Computed values

## 5-layer WS2 with AbA CaC AbA CaC AbA stacking, stacking sequence read from the bottom up, capital letters denote anions
HSE06-D3(BJ) on r²SCAN+rVV10 geometries results
remark: not checked against measurements
out-of-plane potential difference (top minus bottom, in vacuum): 0.0 mV
out-of-plane 2D polarization (positive upward): 0.000 pC/m

## wurtzite Al0.75Sc0.25N with Zr on 6.25% of the cation sites and compensating vacancies on 2.08% of the cation sites, (0001) film at -3% biaxial strain, one quasi-random Al32Sc12Zr3N48 cell
HSE06 on r²SCAN+rVV10 geometries results
remark: this method missed its lab check
calculated band gap (counting any defect levels): 3.43 eV

## tBuNH2 adsorbed on bare anatase TiO2(101), coverage 0.86 per nm², intact
RPBE-D3//r²SCAN+rVV10 results
E_ad (negative values indicate attraction to the surface): -1.47 eV

## a C dangling bond (backed by three Si) near the interface of SiO2 on the polar faces of 4H-SiC, 0.8 Å into the 4H-SiC from interface 2, the C face, (000-1), of 4H-SiC against SiO2, total charge 0, reaction: C-H + H′2 → C-H′ + HH′
r2SCAN results
remark: one path at one site in one model; only H's modes are counted, with one too many at the saddle; the same calculation in HSE06 missed its lab check
ΔZPE of the forward barrier for H: 0.104 eV
forward-barrier shift from zero-point motion with deuterium: 0.074 eV
ΔZPE of the reverse barrier with hydrogen: 0.082 eV
zero-point energy correction to the reverse barrier for deuterium: 0.058 eV
change in reaction energy due to zero-point energy, for hydrogen: 0.022 eV
ZPE correction to the reaction energy (D): 0.016 eV

## surface reaction NH2N_ads → NH2_ads + N_ads on single-crystal Mo(321)
r²SCAN+rVV10//rev-vdW-DF2 results
remark: the same calculation in rev-vdW-DF2 missed its lab check
activation energy (E_a) relative to the adsorbed reactant state: 0.56 eV

## Si-O bond-breaking step in wet etching of Zr silicate by aqueous HF (cluster model Si(OH)3-OZr(OH)3), associative alternative to the lowest reaction path identified, at 1 M etchant with 3 more explicit waters
LC-ωPBE-D3(BJ)/SMD//B3LYP-D4 results
remark: this method missed its lab check; the metal has fewer neighbors than in many solids, so may react far more easily than its film; the metal may hold too few waters; forms with a further bridge, which can be much lower, were left out
overall free-energy barrier ΔG‡ (25 °C, largest climb from the reactants or any earlier minimum): 66.1 kJ/mol

## Br in place of one Ru atom 3.0 Å below the Ru(10-10) surface
RPBE on rescaled rev-vdW-DF2 geometries results
remark: the same calculation in rev-vdW-DF2 missed its lab check on pure metals
formation energy of substitutional Br on the Ru site relative to HBr(g) − 1/2 H2(g) and Ru(s): 4.82 eV
segregation energy ΔE_seg referenced to a like site 4.6 Å beneath the surface (negative values favour this site): -0.02 eV

## Al-doped tetragonal (P42/nmc) HfO2 with Al on 12.5% of cation sites and compensating vacancies on 3.12% of O sites, film constrained in plane to the (001) net of the polar phase, biaxially strained by -2%, own lowest-energy orientation, alloy modeled by one Hf28Al4O62 SQS
r²SCAN+rVV10 results
remark: the tetragonal cell is distorted, and is tetragonal only on average
mean Born effective charge on Al atoms: 3.09 e
mean Born effective charge on Hf atoms: 5.10 e
mean Born effective charge on O atoms: -2.50 e

## CHC overlayer on Ir(111), surface cell area 1.03 nm²
rev-vdW-DF2 results
remark: the surface itself rearranges
work function for an areal density of 8.7 adsorbates per nm²: 4.20 eV
average Bader charge per adsorbate at a coverage of 8.7 nm⁻²: -0.41 e

## AlN (space group P63mc, #186), ordered alloy with manganese at a site fraction x = 1/8 on the aluminum sublattice, wurtzite-type, uncharged Al7MnN8 cell in space group P3m1, [0001] tensile loading with all other stresses relaxed to zero
r2SCAN results
total magnetisation of a 16-atom cell strained 0% in tension: 4 μB
total magnetisation of a 16-atom cell strained 1% in tension: 4 μB
total magnetisation of a 16-atom cell strained 2.5% in tension: 4 μB
total magnetisation of a 16-atom cell strained 5% in tension: 4 μB
total magnetisation of a 16-atom cell strained 7.5% in tension: 4 μB
total magnetisation of a 16-atom cell strained 10% in tension: 4 μB

## PdLi2H2 (space group I4/mmm, #139), geometry optimized at the r²SCAN level
r²SCAN + Boltzmann transport with a constant mean free path results
remark: not checked against measurements
orbital magnetoresistance with the field perpendicular to the current (three-axis average, field × mean free path = 100 T nm): 0.93 %
orbital magnetoresistance with the field perpendicular to the current (three-axis average, field × mean free path = 1000 T nm): 42 %
longitudinal orbital MR (three-axis average, field × mean free path = 100 T nm): 1.1 %
longitudinal orbital MR (three-axis average, field × mean free path = 1000 T nm): 52 %

## reaction CN* → C* + N* on Si-terminated IrSi(011) (axes b < a < c)
r²SCAN+rVV10//rev-vdW-DF2 results
remark: the same calculation in rev-vdW-DF2 missed its lab check; the barrier may be too low, as DFT didn't follow the whole path
activation energy (E_a) relative to the adsorbed reactant state: 3.23 eV

## thermal ALD of Rh on Rh(111) from Rh(EtCp)(chd), then (CH3)2NNH2, doses: 10 Pa for 2 s then 100 Pa for 10 s, with 5 s purges, chd: 1,3-cyclohexadiene
a mean-field microkinetic model on rev-vdW-DF2 (worse than guessing on published processes) results
remark: this model missed its lab check; the model has no sink for the precursor's carbon, so any that stays limits growth; no growth of Rh, with solid C favoured; that may be false, as this functional puts deposition too far uphill; not yet steady
net Rh growth per cycle at 300 °C: 0.00 atoms/nm²

## isolated neutral Cu–Br diatomic system, lowest-energy state found, separate α and β spatial orbitals
scalar-relativistic r²SCAN results
⟨S²⟩ value at R = 2 Å: 0.00

## reaction Ni(PF3)4* → Ni(PF3)3* + PF3* on Al/Ni-terminated NiAl(110) precovered with 4.9 Al(CH3) per nm², surface cell area 1.64 nm²
optB88-vdW//rev-vdW-DF2 results
remark: this method puts whole depositions too far uphill
surface reaction energy ΔE, each adsorbate in its own cell: -0.96 eV

## SiHI_ad → SiI_ad + H_ad on PtSi (011) (Si-terminated, axes b < a < c)
RPBE//rev-vdW-DF2 results
remark: not checked against measurements
surface reaction energy ΔE, each adsorbate in its own cell: -0.52 eV

## gas-phase reaction CH3C(O)NCH2 → CH2CO + CH2NH
r²SCAN+rVV10//PBE0-D3(BJ) results
remark: not checked against measurements
reaction enthalpy at 298 K: 122.8 kJ/mol

## the gas-phase dissociation IrH(PF3)2⁺ → IrH(PF3)⁺ + PF3
ωB97M-V//ωB97X-D3(BJ) results
remark: not checked against measurements
dissociation energy at 0 K: 1.92 eV

## free-standing 2H-MoS2 monolayer with P replacing one S atom and a neighbouring S atom missing from the same plane
HSE06 results
thermodynamically stable charge state with the Fermi level at mid-gap: -1 e
q_max (stable charge states): 0.00 e
most negative stable charge state: -1 e

## the reaction TiF* + H* → Ti* + HF* on N/Ti-terminated TiN(100)
harmonic transition-state theory on RPBE//rev-vdW-DF2 results
remark: a structure isn't fully relaxed; freeing the products takes more than this barrier; a reactant or product has no intact minimum
log10 k_fwd (s⁻¹ per site, unit coverages) at 200 °C: -10.1
log10 k_fwd (s⁻¹ per site, unit coverages) at 300 °C: -6.1
log10 k_fwd (s⁻¹ per site, unit coverages) at 400 °C: -3.2

## a free-standing (11-20) film of 3 cation layers cut from α (corundum, R-3c) Al2O3, indexed on a 4.8 × 4.8 × 13.0 Å cell, bare
r²SCAN+rVV10 results
remark: not checked against measurements; it may have no barrier to the lower form; only metastable; the k-mesh can miss a band edge
average ionization potential of the two surfaces: 7.23 eV
depth of the conduction band minimum below the vacuum level, averaged over both faces: 3.32 eV
calculated band gap (counting any surface states): 3.91 eV

## gas-phase dissociation GaCpMe → GaCp + CH3
B2GP-PLYP-D3(BJ)//ωB97X-D3(BJ) results
remark: not checked against measurements
0 K bond dissociation energy: 0.22 eV

## amorphous Ga-Zn mixed oxide with a molar Ga-to-Zn ratio of 1:2, Zn atom (neighbours O at 1.95, 1.95, 1.97 and 2.02 Å; nearest metal Zn at 2.77 Å; 4.14 Å from the defect) at an O vacancy (charge +1; the missing O was bonded to 1 Ga and 2 Zn; nearest metals Ga at 1.7 Å, Zn at 1.9 Å, Zn at 2.3 Å, Ga at 3.0 Å and Ga at 3.5 Å)
r2SCAN results
remark: a learned potential made the glass; this form is never the stable one in HSE06
s-channel spin population in the atom's projector augmented-wave sphere: 0.001 electrons
p spin population ρ_p inside the atom's PAW sphere: 0.000 electrons
d contribution to the atomic spin moment inside the PAW sphere: 0.002 electrons

## clean (01-12)-oriented α-Fe2O3 slab, reaction Fe(acac)* + Hacac(g) → Fe(acac)2* + H* (on O) at a top Fe atom (originally bonded to 5 O), 1.35 nm² surface cell
HSE06-D3(BJ)//r²SCAN+rVV10 results
remark: not checked against measurements; a state may be metastable; crowded by its periodic images
reaction energy of the ligand's uptake: -0.97 eV